Simulation summary

formula	case	functional	remark	result
reaction SiOCH(CH2N(CH3)2)(CH3)* → dmap* + Si* on Si-terminated NiSi2(111)	dmap: 1-dimethylamino-2-propoxide	optB88-vdW//rev-vdW-DF2	not checked against measurements	reaction energy for separately adsorbed reactants and products -0.63 eV
gas-phase dissociative electron attachment e⁻ + TaCl4(OiPr) → TaCl4 + OiPr⁻	-	B2GP-PLYP-D3(BJ)//ωB97X-D3(BJ)	not checked against measurements	0 K thermochemical limit for the reaction 2.67 eV
D022 HfGa3	-	PBEsol + Boltzmann transport	the same calculation in r2SCAN missed its lab check	ρ_ph along the a axis at 673 K 25.6 μΩ cm; electrical resistivity due to phonon scattering at 673 K, current along c 28.2 μΩ cm; ρ_ph,avg at 673 K (average over directions) 26.4 μΩ cm
electron-induced loss of a singly charged oxygen cation from gas-phase POF leaving neutral PF and 2 free electrons	-	CCSD(T)//ωB97X-D3(BJ)	not checked against measurements	0 K thermochemical limit for the reaction 20.52 eV